Simulation summary

When Pd3Nb6S16Br2 (P1) (middle pair) is calculated with OFR2, the density of states N(E) averaged over approximately EF ± 0.4 eV is 0.227 states/eV per atom.